compound; space group; functional; net magnetic moment [μB/atom]
GeO2; Pnma; HSE; 0.00